Calculated properties

Pm-3m RuAl(100) on P21/c HfO2(11-1) was studied in r²SCAN+rVV10 with HSE06 band edges (remark: this method failed a lab check: a barrier's change between two metals on one substrate), where its n-type SBH equals 2.14 eV and its p-type SBH equals 3.53 eV.

Within r²SCAN+rVV10, the Ga (010)/ML PtSe₂ contact is found to have an unrelaxed work of adhesion of 0.878 J m-2, a vertical distance between the monolayer and the surface of 2.38 Å, a work function Φ of the contact of 4.87 eV and a shift of the vacuum level caused by the 2D overlayer of -0.0196 eV.

Within r²SCAN+rVV10 with HSE06 band edges, the Mo (111)/ML Sb₂Te₃ contact (remark: the sheet didn't stay whole; this method failed a lab check: a barrier's change between two contacts, against spectra) is found to have an n-type SBH of -0.556 eV and a p-type SBH of 1.29 eV.

monolayer WSSe stacked on monolayer Mo₀.₇₅W₀.₂₅S₂ was studied in HSE06 with r²SCAN's spin-orbit shift, where its calculated band gap E_g of Mo₀.₇₅W₀.₂₅S₂ equals 2.06 eV and its calculated band gap E_g of WSSe equals 1.90 eV.

Within r²SCAN with HSE06 band edges, Ba on Ge(111) is found to have an n-type SBH of 0.739 eV and a p-type SBH of -0.0868 eV.

Within r²SCAN, amorphous Al₀.₅Ti₀.₅O₁.₀₇N₀.₄₆ deposited on GaN (remark: a learned potential made the glass) is found to have a volumetric mass density of the gate dielectric of 3.31 g/cm³ and an electronic contribution to the insulator's dielectric constant of 4.62.

Within r²SCAN+rVV10, ZnAl₂O₄ (110)/ZnGa₂O₄ (110) is found to have an interfacial work of separation of 4.21 J m-2, a shortest nearest-neighbour distance across the interface of 1.92 Å and an interfacial dipole energy of 0.113 eV.

I-42m Ag2BaGeS4(100) on P-3m1 La2O2S(0001) was studied in r²SCAN+rVV10 with HSE06 band edges, where its valence band step from La₂O₂S to Ag₂BaGeS₄ equals 1.28 eV and its conduction band step from La₂O₂S to Ag₂BaGeS₄ equals -1.17 eV.

Within r²SCAN+rVV10 with HSE06 band edges, LiF (100) deposited on Nd₂O₃ (0001) (remark: 4f levels left out) is found to have a valence band step from Nd₂O₃ to LiF of -3.08 eV and a conduction band step from Nd₂O₃ to LiF of 3.49 eV.

Pt (110)/Sb₂S₃ (100) was studied in r²SCAN+rVV10 (remark: this method failed a lab check: work of separation), where its interfacial work of separation equals 1.78 J m-2.

Within r²SCAN+rVV10 with HSE06 band edges, Fm-3m RbCl(100) on I4/mmm Ca4Sb2O(001), fit 2 is found to have a valence band step from Ca₄Sb₂O to RbCl of -4.32 eV and a conduction band step from Ca₄Sb₂O to RbCl of 0.610 eV.

SrO (100)/AlNbO₄ (001) was studied in r²SCAN+rVV10, where its interfacial work of separation equals 0.843 J m-2, its shortest nearest-neighbour distance across the interface equals 1.86 Å and its interfacial dipole energy equals -1.70 eV.

Ca3MgHf3ZrO12 in R3 was studied in r²SCAN, where its ΔE_f equals -3.55 eV per atom.

Within r²SCAN+rVV10 with HSE06 band edges, V(110) on LiTaO3(11−20) (lithium niobate structure) is found to have an n-type SBH of 1.02 eV.

Within r²SCAN+rVV10, Fm-3m KCl(100) on R-3m LiRhO2(0001) is found to have an interfacial work of separation of 0.517 J m-2, a shortest nearest-neighbour distance across the interface of 2.27 Å and an interfacial dipole energy of 1.07 eV.

Ga₂BeGeN₄ in No. 31 was studied in HSE, where its calculated minimum vertical gap between the valence and conduction bands equals 4.00 eV and its calculated band gap with SOC equals 4.00 eV.